DFT results

Q: What does B2GP-PLYP-D3(BJ)//ωB97X-D3(BJ) give for the BF⁺ + Br + 2e⁻ channel in electron ionization of gaseous BFBr (remark: not checked against measurements)?
A: The Eth (thermochemical, 0 K) is 13.00 eV.

Task: estimate the ωB97M-V//ωB97X-D3(BJ) result for the gas-phase dissociative electron attachment e⁻ + P(NMe2)2 → P(NMe2)⁻ + NMe2 (remark: not checked against measurements).
Answer: Eth (thermochemical, 0 K) 2.15 eV